DFT results

According to one-shot HSE06 on r²SCAN+rVV10 orbitals and geometries, a t-HfO2 (112) slab in vacuum (P42/nmc, 8 cation layers) (indexed with a = 3.6 Å, b = 3.6 Å, c = 5.2 Å, coverage of 3 HCl per 36 Å² on each surface) (remark: not checked against measurements; it may have no barrier to the lower form; only metastable) has a surface formation energy (mean of both faces, relative to the crystal and free HCl at 0 K) of -0.20 J/m^2 and an energy above the monoclinic bulk (space group P21/c), with HCl referenced to the free molecule at 0 K of 99.5 meV per cation.